{"compound": "KTa(PO₄)₂", "space_group": "P3̄, No. 147", "method": "r²SCAN shifted to the HSE06 gap", "direct absorption edge (α = 1 μm⁻¹) [eV]": 5.44, "calculated onset–gap separation (E_onset − E_gap) [eV]": 0.08, "direct absorption edge (α = 10 μm⁻¹) [eV]": 5.48, "589 nm absorption coefficient due to k-conserving transitions [per μm]": 0.00, "photovoltaic efficiency limit of a 0.5 μm film from direct optical transitions [%]": 0.0}
{"compound": "GaHSe", "space_group": "Cm", "method": "r²SCAN+rVV10 shifted to the HSE06 gap", "direct absorption edge (α = 1 μm⁻¹) [eV]": 3.16, "calculated onset–gap separation (E_onset − E_gap) [eV]": 0.31, "direct absorption edge (α = 10 μm⁻¹) [eV]": 3.72, "589 nm absorption coefficient due to k-conserving transitions [per μm]": 0.00, "photovoltaic efficiency limit of a 0.5 μm film from direct optical transitions [%]": 3.5}
{"compound": "Li₂Mg₂Si₄O₁₁", "space_group": "P1̄, No. 2", "method": "r²SCAN shifted to the HSE06 gap", "direct absorption edge (α = 1 μm⁻¹) [eV]": 7.38, "calculated onset–gap separation (E_onset − E_gap) [eV]": 0.42, "direct absorption edge (α = 10 μm⁻¹) [eV]": 8.38, "589 nm absorption coefficient due to k-conserving transitions [per μm]": 0.00, "photovoltaic efficiency limit of a 0.5 μm film from direct optical transitions [%]": 0.0}
{"compound": "BaSrNi₄V₄O₁₆", "space_group": "I4̄c2, No. 120", "method": "r²SCAN+U shifted to the HSE06 gap", "direct absorption edge (α = 1 μm⁻¹) [eV]": 4.39, "calculated onset–gap separation (E_onset − E_gap) [eV]": 0.06, "direct absorption edge (α = 10 μm⁻¹) [eV]": 4.50, "589 nm absorption coefficient due to k-conserving transitions [per μm]": 0.00, "photovoltaic efficiency limit of a 0.5 μm film from direct optical transitions [%]": 0.0}
{"compound": "sodium gallium amide", "space_group": "P2₁/c, No. 14", "method": "r²SCAN+rVV10 shifted to the HSE06 gap", "direct absorption edge (α = 1 μm⁻¹) [eV]": 4.58, "calculated onset–gap separation (E_onset − E_gap) [eV]": 0.07, "direct absorption edge (α = 10 μm⁻¹) [eV]": 5.85, "589 nm absorption coefficient due to k-conserving transitions [per μm]": 0.00, "photovoltaic efficiency limit of a 0.5 μm film from direct optical transitions [%]": 0.0}
{"compound": "calcium indium oxide", "space_group": "Cmcm, No. 63", "method": "r²SCAN shifted to the HSE06 gap", "direct absorption edge (α = 1 μm⁻¹) [eV]": 3.66, "calculated onset–gap separation (E_onset − E_gap) [eV]": 0.48, "direct absorption edge (α = 10 μm⁻¹) [eV]": 4.57, "589 nm absorption coefficient due to k-conserving transitions [per μm]": 0.00, "photovoltaic efficiency limit of a 0.5 μm film from direct optical transitions [%]": 0.7}
{"compound": "In₂ZrF₆", "space_group": "C2/m, No. 12", "method": "r²SCAN+rVV10 shifted to the HSE06 gap", "direct absorption edge (α = 1 μm⁻¹) [eV]": 3.73, "calculated onset–gap separation (E_onset − E_gap) [eV]": 0.47, "direct absorption edge (α = 10 μm⁻¹) [eV]": 3.75, "589 nm absorption coefficient due to k-conserving transitions [per μm]": 0.00, "photovoltaic efficiency limit of a 0.5 μm film from direct optical transitions [%]": 0.4}
{"compound": "Na₂TlFeF₆", "space_group": "R3, No. 146", "method": "r²SCAN+U shifted to the HSE06 gap", "direct absorption edge (α = 1 μm⁻¹) [eV]": 4.20, "calculated onset–gap separation (E_onset − E_gap) [eV]": 0.02, "direct absorption edge (α = 10 μm⁻¹) [eV]": 4.26, "589 nm absorption coefficient due to k-conserving transitions [per μm]": 0.00, "photovoltaic efficiency limit of a 0.5 μm film from direct optical transitions [%]": 0.0}